First-principles data

transition-state theory on RPBE//r2SCAN+rVV10 run on SiO₂ (amorphous, F coverage 4.1 nm⁻²), etch step (*O)SiF3 + COF2(g) → *OCOF + SiF4(g) (COF2 breaking the last Si-O back bond; once the site has reacted with 2 HF), at the Si that starts bonded to F at 1.56, F at 1.57, F at 1.57 and O at 1.60 Å, whose 1.60 Å bond breaks, 1.45 nm² cell (remark: r2SCAN+rVV10 missed its lab check on barriers; one patch of a glass that a learned potential made; one site of one small amorphous model; the surface is metastable, as it has a lower form) finished: log10 of the rate of crossing the barrier in s⁻¹ (from the gas at 1 Torr, per free site, 25 °C) = -56.4, log10 of the rate of crossing the barrier in s⁻¹ (from the gas at 1 Torr, per free site, 250 °C) = -32.4, log10 of the rate of crossing the barrier in s⁻¹ (from the gas at 1 Torr, per free site, 600 °C) = -19.5
rev-vdW-DF2 run on F₂ adsorbate on the clean (111) surface of nickel, coverage 1.20 per nm², reacted: split into 2 × F (on Ni), 1 F-F bond opened (remark: the same calculation in r2SCAN+rVV10 missed its lab check) finished: reactive adsorption energy from the gas (negative if exothermic) = -5.81 eV